With vdW-DF2, we obtain for TiGeSi in P4/mmm a formation energy of 0.06 eV per atom. With PBEsol, we obtain for VNbO₅ in Ama2 a formation energy of -2.48 eV per atom. Calculations on In₄GaZnLa₆ in I4/mmm with HSE06 yield a formation energy of -0.60 eV per atom. With AM05, we obtain for Ag2InAlSe4 in I-4 (remark: doubtful: it includes the strain energy of another functional's geometry) a formation energy of -0.46 eV per atom. Calculations on SnRbP in R3m with PBEsol yield a formation energy of -0.35 eV per atom. Calculations on Al₃GaInScP₆ in P3 with PET-OMat-S+D3(BJ) (machine-learned potential) yield a formation energy of -0.50 eV per atom. Calculations on SnPdBa in P6₃/mmc with r²SCAN yield a formation energy of -0.71 eV per atom. With r²SCAN, we obtain for Ni₃Eu in R3̄m a formation energy of -0.10 eV per atom. Calculations on Zn2PbO4 in Cmmm with PBEsol yield a formation energy of -1.21 eV per atom. With r2SCAN+D3(BJ), we obtain for Hf4Se4Te3S in P3m1 a formation energy of -1.37 eV per atom. Calculations on Al₂CdTe₄ in P4̄2m with PET-MAD-S 1.6 (machine-learned potential) yield a formation energy of -0.58 eV per atom. Calculations on WIrTiAl in F-43m with OFR2 yield a formation energy of -0.25 eV per atom. Calculations on Ga₂CrSe₄ in P3̄m1 with r2SCAN+rVV10 yield a formation energy of -0.69 eV per atom. With HSE06, we obtain for InZnLaSc in F4̄3m a formation energy of -0.43 eV per atom. With HSE06, we obtain for Na5H4F in R-3m a formation energy of -0.74 eV per atom. Calculations on B₆As₅N in P31m with PBEsol yield a formation energy of -0.04 eV per atom. With PBEsol+D3(BJ), we obtain for GaIn₃Te₂SeS in Cm (remark: doubtful: it includes the strain energy of another functional's geometry) a formation energy of -0.33 eV per atom. With MACE-MPA-0 (machine-learned potential), we obtain for AuK₄ICl₂ in P2/m a formation energy of -1.49 eV per atom. With MACE-MPA-0 (machine-learned potential), we obtain for Ti₂HfC₃ in P3m1 (remark: doubtful) a formation energy of -0.64 eV per atom. With AM05, we obtain for Al₆Ga₂Ru in P6̄2m a formation energy of -0.21 eV per atom. With r2SCAN+rVV10+SOC, we obtain for Mg2AgGaS4 in I-42m a formation energy of -1.19 eV per atom. Calculations on NiRhNb in P6₃/mmc with PBEsol yield a formation energy of -0.38 eV per atom. With LDA, we obtain for La₈SeO₃ in Cm (remark: doubtful: it includes the strain energy of another functional's geometry) a formation energy of -1.61 eV per atom. Calculations on Ti₃Te in P6₃/mmc with HSE06 (remark: doubtful: it includes the strain energy of another functional's geometry) yield a formation energy of -0.30 eV per atom. With LDA, we obtain for ScHfN2 in P63/mmc (remark: doubtful: it includes the strain energy of another functional's geometry) a formation energy of -2.22 eV per atom. With PBEsol, we obtain for Ca₂Sr₂As₂S in I4/mmm a formation energy of -1.30 eV per atom. Calculations on CuZnAl4 in I41/amd with SevenNet-0 (machine-learned potential) yield a formation energy of -0.08 eV per atom. With PBEsol, we obtain for AlKCs₂Cl₆ in Fm3̄m a formation energy of -1.92 eV per atom. Calculations on Al₃NP₂ in P4̄m2 with LAK (remark: doubtful: it includes the strain energy of another functional's geometry) yield a formation energy of -0.77 eV per atom. Calculations on SnMnS₄ in P2/m with vdW-DF-C09 (remark: doubtful: it includes the strain energy of another functional's geometry) yield a formation energy of -0.72 eV per atom. Calculations on SnK₂BaS₂Se₂ in C2 with LDA (remark: doubtful: it includes the strain energy of another functional's geometry) yield a formation energy of -1.18 eV per atom. Calculations on SnAuSr in P4/nmm with r²SCAN yield a formation energy of -0.67 eV per atom.